DFT results

triclinic LaGdBi$_{14}$Te$_{16}$Se$_{16}$ (space group P1, No. 1) / r2SCAN+rVV10 (remark: the magnetic order is undecided) / net magnetic moment μ: 0.15 Bohr magnetons per atom
orthorhombic CsSnAsTe (space group Pmn2$_1$, No. 31) / r2SCAN+rVV10 / net magnetic moment μ: 0.00 Bohr magnetons per atom
Cu(NO3)2 (space group R-3), (10-10) surface / r2SCAN+U+rVV10 (remark: may be polar) / specific surface energy: 0.37 J/m2
Cs3NaW2S8 (space group P-3m1) / HSE06+D3 / cell volume per atom: 30.2 Å3/atom
triclinic Cs$_6$RbSiAs$_7$S$_{15}$ (space group P-1, No. 2) / HSE06 hybrid DFT / computed E$_g$: 2.33 eV
tetragonal LiInI$_2$ (space group I-42d, No. 122), (111)-oriented surface / r2SCAN+rVV10 (remark: perhaps lowered by a distortion) / specific surface energy: 0.19 J/m2
Ta2TcB2 (space group P4/mbm) / r2SCAN meta-GGA / net magnetic moment μ: 0.00 Bohr magnetons per atom
rhombohedral CoMnScSbO$_6$ (space group R3, No. 146) / r2SCAN meta-GGA / net magnetic moment μ: 0.20 Bohr magnetons per atom
tetragonal BaNi$_2$AsP (space group I4mm, No. 107) / r2SCAN meta-GGA / cell volume per atom: 19.2 Å3/atom
Bi3Ga5O12 (space group Pm) / r2SCAN meta-GGA / cell volume per atom: 13.2 Å3/atom
tetragonal CsLi$_4$BaSrLaAl$_{12}$N$_{16}$ (space group I-4, No. 82), (210)-oriented surface / r2SCAN meta-GGA / E$_{vac}$ − E$_{VBM}$: 3.02 eV
hexagonal Sc$_6$In$_2$N$_5$ (space group P6$_3$/mmc, No. 194), (0001)-oriented surface / r2SCAN meta-GGA / work function φ: 4.31 eV
orthorhombic Hg$_2$Cd$_3$Se$_3$S$_2$ (space group C222, No. 21) / r2SCAN meta-GGA / electronic contribution to the dielectric constant from r2SCAN: 7.99
CrB2O6 (space group I-42m), (301) surface, no spin / r2SCAN+rVV10 / specific surface energy: 0.15 J/m2
Ag2UO4 (space group Cmce) / r2SCAN meta-GGA / E$_f$: -1.93 eV/atom
tetragonal Li$_3$BiO$_4$ (space group P4$_2$/mnm, No. 136) / r2SCAN+rVV10 / cell volume per atom: 9.9 Å3/atom
cubic MoTc$_2$Si (space group Fm-3m, No. 225), ion: H, by: interstitial, directions: 1 / a learned potential (on structures that it relaxed and DFT didn't) / MLIP migration barrier of interstitial H along the lowest-energy path: 0.17 eV
Be2B5C5 (space group P21/m) / r2SCAN meta-GGA / net magnetic moment μ: 0.00 Bohr magnetons per atom
Be3Al4O9 (space group P-1), (111) surface / r2SCAN meta-GGA / specific surface energy: 1.58 J/m2
SrAl2ThO6 (space group Cmcm), (101) surface / r2SCAN meta-GGA / E$_{vac}$ − E$_{VBM}$: 6.38 eV
triclinic Ca$_{12}$Gd$_5$ZrTiTa$_5$O$_{36}$ (space group P-1, No. 2) / r2SCAN meta-GGA / mass per unit volume: 6.10 g/cm³ / ΔE vs. competing phases: 28 meV atom⁻¹ / E$_{coh}$ per atom: 6.70 eV/atom
triclinic Lu$_{14}$ZrTe$_{18}$ (space group P-1, No. 2) / r2SCAN+rVV10 / bulk modulus B$_0$: 56 GPa
trigonal Hf$_5$Au$_2$B$_8$ (space group P-3m1, No. 164) / GGA-PBEsol / net magnetic moment μ: 0.00 Bohr magnetons per atom
triclinic K$_2$BiTeS (space group P-1, No. 2), neutral Bi-site vacancy, Bi-rich growth conditions / r2SCAN+rVV10 / formation energy: 1.41 eV
triclinic Li$_8$NbO$_6$ (space group P-1, No. 2) / r2SCAN meta-GGA / cell volume per atom: 8.6 Å3/atom
tetragonal K$_2$Zn(N$_3$)N (space group P4/mmm, No. 123) / r2SCAN+rVV10 / mass per unit volume: 2.43 g/cm³ / ΔE vs. competing phases: 157 meV atom⁻¹ / E$_{coh}$ per atom: 3.32 eV/atom
hexagonal Ta$_4$PtZn$_2$ (space group P6/mmm, No. 191), (22-41)-oriented surface / r2SCAN meta-GGA / specific surface energy: 2.46 J/m2
SiTeS (space group P21/c) / r2SCAN+rVV10 / self-trapped hole level depth: 0.72 eV / self-trapping energy of the hole polaron: 0.20 eV
monoclinic NdYB$_2$N$_4$ (space group C2, No. 5) / r2SCAN meta-GGA (remark: 4f levels left out) / computed E$_g$ (direct): 2.72 eV
V3Ni9Cu3Zn (space group P21/m), (001) surface, slab: large / RPBE / H adsorption energy (RPBE): -0.18 eV / S adsorption energy (RPBE): -0.95 eV / RPBE adsorption energy of H relative to that of S: 0.77 eV
orthorhombic Ca$_2$ZnGeO$_5$ (space group Pnma, No. 62) / GGA-PBEsol / E$_f$: -2.22 eV/atom
Ni2SiP (space group Pnma), (100) surface / the study of adsorption in HSE06+D4 (starting from r2SCAN's structures) / OH adsorption energy (HSE06+D4): -0.49 eV / Cl adsorption energy (HSE06+D4): -0.61 eV / HSE06-D4 adsorption energy of Cl relative to that of OH: -0.12 eV